Simulation summary

compound, symmetry, system, theory, remark, result
amorphous indium-gallium oxide (2:1 In:Ga), -, "O atom (bonded to 1 In and 2 Ga; 3.32 Å from the defect) at interstitial H (charge -1; as a hydroxyl; nearest metals Ga at 2.6 Å, In at 2.7 Å, In at 2.7 Å, In at 2.8 Å and Ga at 3.0 Å)", r²SCAN, "such values missed their lab check; a learned potential made the glass; it may ionize in a larger cell; metals trap two of the electrons, and in HSE06 such forms are almost never as stable as charge +1", ¹⁷O QCC (C_Q) 5.99 MHz; quadrupolar asymmetry 0.50
the gas-phase dissociation Cr(CO)4(NCMe) → Cr(CO)3(NCMe) + CO, -, NCMe: acetonitrile, B2GP-PLYP-D3(BJ)//ωB97X-D3(BJ), not checked against measurements, BDE at 0 K 1.68 eV
Sr-doped antipolar orthorhombic Pbca HfO2 with 6.25% Sr on the cation sites and 3.12% charge-compensating O vacancies on the O sites, -, "epitaxially strained to the (111) plane of the polar phase at +2% biaxial strain, in its own lowest-energy orientation, single Hf30Sr2O62 SQS", HSE06 on r2SCAN+rVV10 geometries, not checked against measurements, calculated energy gap (counting any defect levels) 5.7 eV
5L WSe2 (AbA BcB AbA BaB AbA), -, "stacking listed bottom to top, anions in uppercase", rev-vdW-DF2, not checked against measurements; sensitive to the choice of valence shells, interlayer binding energy per van der Waals gap 22.79 meV Å⁻²
hexagonal InN (P63mc) with Ge substituting for 6.25% of the In atoms (2.0×10²¹ cm⁻³), -, "periodic charge-neutral doping, pristine r2SCAN lattice constants", r²SCAN, not checked against measurements, "shift of the Fermi level relative to the conduction band edge due to spin-orbit coupling (rigid-band undoped host, same electron count) -0.002 eV"
Pb_Mo in free-standing monolayer 2H-MoS2, -, -, r2SCAN+rVV10, such values missed their lab check, ε(2-/1-) − E_v 1.88 eV; E_c − ε(2-/1-) -0.11 eV; (-1/-2) charge transition level relative to the vacuum level -4.28 eV
polar orthorhombic Hf0.25Zr0.75O2 (space group 29) with cation-site Ca at 6.25% and compensating O vacancies on 3.12% of the O sublattice, -, "σ = 0, single SQS configuration, Zr23Hf7Ca2O62", HSE06, not checked against measurements, K_VRH 200 GPa; G_H 96 GPa
"V_O filled by one H in amorphous In-Al-O, In:Al = 2:1", -, -, r²SCAN, "a learned potential made the glass; not checked against measurements; the RPA puts such levels lower in energy; some of its traps are shallow in r2SCAN, and may ionise in a larger cell; at some sites another trap is over 1 eV lower", "spread (1σ) of the +1/-1 defect transition level over sites 0.35 eV; site-to-site standard deviation of the +1/-1 thermodynamic transition level, allowing any energy-lowering hop in each charge state 0.34 eV"
monoclinic ZrO2, P21/c, "F on O's site next to Ga on Zr's site, charge -1, spin 1/2, on the O site with 3 Zr at a mean 2.09 Å, about C1 symmetry, nucleus: O with 1 Ga at 2.04 Å and 3 Zr at 2.13 to 2.25 Å, 2.04 Å from the atom with the most spin", DD-PBE0 on HSE06 geometries, this charge is never the stable one, ¹⁷O isotropic hyperfine coupling constant -51.8 MHz; ¹⁷O anisotropic HFCC A_aniso (A∥ = A_iso + 2A_aniso) -3.91 MHz; ¹⁷O quadrupole coupling constant -2.11 MHz; Voronoi atomic spin population ρ 0.036 electrons
Rh(hfac)(CO)2 adsorbed on Rh(211) precovered with 5.6 CO per nm², -, "1.78 nm² cell, hfac: hexafluoroacetylacetonate", rev-vdW-DF2, -, shortest Rh_ads–Rh_surf distance 2.64 Å; minimum adsorbate–surface C–Rh distance 1.91 Å; largest Rh-C bond length inside the adsorbate 2.10 Å; largest C-O bond length inside the adsorbate 1.33 Å; largest Rh-O bond length inside the adsorbate 2.20 Å; maximum C-C bond length within the adsorbate 1.54 Å
rutile TiO2, -, "tantalum on the titanium site (Ta(Ti)), charge 0, spin 1/2, about C2v symmetry, nucleus: O with 3 Ti at 1.86 to 2.03 Å, 2.03 Å from the atom with the most spin, mean of 2 alike, the lower in isotropic coupling's size of 2 such", PBEsol on HSE06 geometries, the defect's images may have set the spin's place, ¹⁷O isotropic hyperfine coupling constant 3.94 MHz; ¹⁷O anisotropic HFCC A_aniso (A∥ = A_iso + 2A_aniso) -1.73 MHz; Voronoi atomic spin population ρ 0.010 electrons
gas-phase formation of Mo(C2H5)I3 and Zn(C2H5)I from MoI4 and Zn(C2H5)2 via ligand exchange, -, -, PW6B95-D3(BJ)//ωB97X-D3(BJ), not checked against measurements, transition-state enthalpy relative to the separated reactants at 298 K for the triplet pathway -24.6 kJ/mol
"bare, unpassivated (110) GaAs", -, "F atom (in F3S, which has no bond to the surface; bonded to S; F-S 1.57 Å; one of 2 alike) of reacted SF6 (split into F3S (with no bond to the surface) and 3 × F (on Ga)), adsorbate coverage of 0.74 per nm²", PBEsol ΔSCF on r2SCAN+rVV10 geometries, "not checked against measurements; other products may be lower; less sure, as electrons probably drifted into a level that the hole pulls down", F 1s core-electron binding energy shift (ΔCEBE) relative to F bound to S in an isolated SF6 molecule -1.90 eV
dissociation of adsorbed CH3OH into adsorbed CH2OH and H on F-precovered Mo(321) (10.8 F atoms per nm²), -, surface cell area 1.11 nm², rev-vdW-DF2, not checked against measurements, reaction energy at infinite separation of the adsorbed species 0.57 eV
amorphous Ga-Zn oxide (Ga:Zn = 1:2), -, "O atom (bonded to 1 Ga and 2 Zn; 3.39 Å from the defect) at interstitial H (charge -1; as H on metal; nearest metals Zn at 1.7 Å, Zn at 1.8 Å, Zn at 1.9 Å, Zn at 2.6 Å and Zn at 3.3 Å)", LAK on r2SCAN geometries, such values missed their lab check; a learned potential made the glass; usually not the lowest form at this charge, ¹⁷O QCC (C_Q) 3.76 MHz
bare α-Al2O3(0001), -, "reaction SiH2Cl2 → SiH2Cl* + Cl* (dissociative adsorption), 1.37 nm² supercell", r2SCAN+rVV10, -, highest occupied orbital energy E_HOMO of the unreacted slab (vacuum level at zero) -6.70 eV; lowest unoccupied orbital energy of the unreacted slab on the vacuum scale -1.34 eV; out-of-plane dipole moment change per cell from the starting surface to the transition state (outward positive) -0.36 e Å
amorphous indium-zinc oxide (1:2 In:Zn), -, "In atom (neighbours O at 2.10, 2.10, 2.12, 2.23 and 2.24 Å; nearest metal Zn at 2.98 Å; 2.97 Å from the defect) at an O vacancy (charge +2; the missing O was bonded to 2 In and 2 Zn; nearest metals Zn at 2.2 Å, Zn at 2.7 Å, In at 2.8 Å, In at 3.0 Å and Zn at 3.1 Å)", r²SCAN, "such values missed their lab check, which had only other elements; a learned potential made the glass", ¹¹⁵In NQCC (C_Q) 315 MHz; quadrupolar asymmetry 0.65
"elementary step CH2NH* → CH2N* + H* on the Al/Cu-terminated η2-CuAl(001) surface, with cell axes ordered b < c < a", -, -, RPBE//rev-vdW-DF2, not checked against measurements, reaction energy at infinite separation of the adsorbed species 0.44 eV
hydrolysis of the Ge-H bond of Ge(GeH3)3-H (a cluster model of germanium) by water assisted by H3PO4 in aqueous solution, -, "explicit solvation by 3 extra waters, 1 molar etchant, direct channel, not via an adduct", B3LYP-D4/C-PCM, this method missed its lab check; ωB97M-V's barriers for Ge and SiGe are far above those from measured etch rates, free-energy increase ΔG at 25 °C between the two states identified by ωB97M-V as setting the barrier 145.1 kJ/mol
an extra Ag atom in amorphous SiO2 with one OH group to six Si, -, "charge +2, Fermi level at mid-gap, mean over cells' lowest sites", DD-PBE0 on r2SCAN geometries, not checked against measurements; the glass is a bond-switching model; an electronic state is unsure; this method may prefer other sites, solution energy relative to a free Ag atom 2.14 eV
the reaction Ir(MeCp)(cod)* → Ir(cyclo[CCH2CH2CHCHCH2CH2CH])(MeCp)* + H* on Ir(111) precovered with 7.4 O per nm², -, "1.61 nm² cell, cod: 1,5-cyclooctadiene", RPBE//rev-vdW-DF2, it binds differently on the clean surface; the clean surface's value is doubtful, "transition-state energy relative to that on the clean surface, both referenced to the gas phase 0.12 eV"
monoclinic Ga2O3, -, "lithium–hydrogen defect pair (Li(Ga)–H(i)), Ga site with O coordination number 4 and average bond distance 1.84 Å, supercell moment 1 μB for charge +2, 2 μB for charge +1", r²SCAN, the same atoms are lower as another defect; one charge would lose its carrier to a band, mass-weighted atomic displacement between the relaxed +2 and +1 charge states 3.76 amu^½ Å; largest atomic displacement between the +2 and +1 charge states 0.54 Å
reaction EtCpH* → (EtCp)* + H* on Si-terminated NiSi2(111) precovered with 13.0 Si per nm², -, "1.15 nm² cell, EtCpH: 1-ethylcyclopentadiene", harmonic transition-state theory on RPBE//rev-vdW-DF2, "the surface itself rearranges; the layer rearranges into a higher form than its reference, and a lower one may exist; the barrier may be too high, as the path starts above the reactants' lowest state", "300 °C reverse rate constant per site at unit coverages, log10(k/s⁻¹) 7.0"
amorphous indium-gallium oxide (1:5 In:Ga), -, "In atom (neighbours O at 2.01, 2.05, 2.12, 2.14 and 2.35 Å; nearest metal Ga at 2.99 Å; 5.05 Å from the defect) at an O vacancy with one H 3.1 Å away (charge 0; as a hydroxyl; the missing O was bonded to 1 In and 2 Ga; the metals nearest to the vacant site are Ga at 1.5 Å, Ga at 1.5 Å, Ga at 3.0 Å, In at 3.0 Å and In at 3.4 Å)", r²SCAN, a learned potential made the glass; this form is never the stable one in HSE06, s-orbital spin population in the atom's PAW sphere 0.009 electrons; p contribution to the atom's net spin in its projector augmented-wave (PAW) sphere 0.000 electrons; on-site d spin population (PAW sphere) 0.002 electrons